With r2SCAN, we obtain for Na3OsH7 in P42/mnm a mean on site force constant (Na) of 40 N/m, a mean on site force constant (Os) of 693 N/m and a mean on site force constant (H) of 96 N/m. Calculations on Cu3NbTe2S2 in #35 with r2SCAN yield a mean on site force constant (Cu) of 72 N/m, a mean on site force constant (Nb) of 348 N/m, a mean on site force constant (Te) of 137 N/m and a mean on site force constant (S) of 151 N/m. With r2SCAN+rVV10, we obtain for stannous telluride in #62 a mean on site force constant (Sn) of 59 N/m and a mean on site force constant (Te) of 73 N/m. With r2SCAN+U, we obtain for Tl2Mn2O7 in Fd-3m a mean on site force constant (Tl) of 194 N/m, a mean on site force constant (Mn) of 394 N/m and a mean on site force constant (O) of 196 N/m. Calculations on sodium tetrafluoroaurate(III) in #140 with r2SCAN yield a mean on site force constant (Na) of 38 N/m, a mean on site force constant (Au) of 578 N/m and a mean on site force constant (F) of 145 N/m. With r2SCAN, we obtain for stannite CuZn2GaSe4 in #121 a mean on site force constant (Cu) of 63 N/m, a mean on site force constant (Zn) of 98 N/m, a mean on site force constant (Ga) of 153 N/m and a mean on site force constant (Se) of 144 N/m. With r2SCAN, we obtain for KYW2O8 in C2/c a mean on site force constant (K) of 38 N/m, a mean on site force constant (Y) of 210 N/m, a mean on site force constant (W) of 826 N/m and a mean on site force constant (O) of 260 N/m. With r2SCAN, we obtain for wurtzite indium mononitride in #186 a mean on site force constant (In) of 232 N/m and a mean on site force constant (N) of 222 N/m. Calculations on hexagonal Mn5Si3 in P63/mcm with r2SCAN yield a mean on site force constant (Mn) of 167 N/m and a mean on site force constant (Si) of 184 N/m. Calculations on RbTlO2 in #166 with r2SCAN yield a mean on site force constant (Rb) of 55 N/m, a mean on site force constant (Tl) of 174 N/m and a mean on site force constant (O) of 101 N/m. With r2SCAN, we obtain for oldhamite (calcium monosulfide) a mean on site force constant (Ca) of 90 N/m and a mean on site force constant (S) of 93 N/m. Calculations on ZrNbO4F in #17 with r2SCAN yield a mean on site force constant (Zr) of 351 N/m, a mean on site force constant (Nb) of 563 N/m, a mean on site force constant (O) of 231 N/m and a mean on site force constant (F) of 119 N/m. With r2SCAN+U, we obtain for Mn2VO5 in #15 a mean on site force constant (Mn) of 203 N/m, a mean on site force constant (V) of 764 N/m and a mean on site force constant (O) of 216 N/m. With r2SCAN, we obtain for Ta5B6 in #65 a mean on site force constant (Ta) of 347 N/m and a mean on site force constant (B) of 228 N/m. Calculations on Gd2TiO5 in Pnma with r2SCAN yield a mean on site force constant (Gd) of 209 N/m, a mean on site force constant (Ti) of 480 N/m and a mean on site force constant (O) of 191 N/m. Calculations on RbTaWO6 in #46 with r2SCAN yield a mean on site force constant (Rb) of 16 N/m, a mean on site force constant (Ta) of 469 N/m, a mean on site force constant (W) of 729 N/m and a mean on site force constant (O) of 246 N/m. With r2SCAN, we obtain for SrMgSi2 in #62 a mean on site force constant (Sr) of 72 N/m, a mean on site force constant (Mg) of 79 N/m and a mean on site force constant (Si) of 115 N/m. With r2SCAN+rVV10, we obtain for ZnAl2Te2Se2 in C2 a mean on site force constant (Zn) of 85 N/m, a mean on site force constant (Al) of 155 N/m, a mean on site force constant (Te) of 126 N/m and a mean on site force constant (Se) of 125 N/m. With r2SCAN+U+rVV10, we obtain for cesium manganese triiodide in #194 a mean on site force constant (Cs) of 13 N/m, a mean on site force constant (Mn) of 56 N/m and a mean on site force constant (I) of 44 N/m. With r2SCAN, we obtain for AlTa2O6 in #136 a mean on site force constant (Al) of 279 N/m, a mean on site force constant (Ta) of 430 N/m and a mean on site force constant (O) of 240 N/m. Calculations on hexagonal lanthanum tribromide with r2SCAN+rVV10 yield a mean on site force constant (La) of 103 N/m and a mean on site force constant (Br) of 63 N/m. Calculations on NaBeSb in #194 with r2SCAN yield a mean on site force constant (Na) of 23 N/m, a mean on site force constant (Be) of 106 N/m and a mean on site force constant (Sb) of 128 N/m. Calculations on MgBeSn2P4 in #82 with r2SCAN yield a mean on site force constant (Mg) of 119 N/m, a mean on site force constant (Be) of 111 N/m, a mean on site force constant (Sn) of 187 N/m and a mean on site force constant (P) of 165 N/m. Calculations on Cs3LaI6 in #84 with r2SCAN+rVV10 yield a mean on site force constant (Cs) of 20 N/m, a mean on site force constant (La) of 111 N/m and a mean on site force constant (I) of 36 N/m.